Y₄Zn₂As₂O₅ (#166) by HSE06 -> computed Eg^dir 1.51 eV
ZrCuSiAs-type LaMnAsO (#129) by r²SCAN+rVV10 -> computed Eg^dir 1.22 eV [observed: band gap = 1.0 eV (approximate)]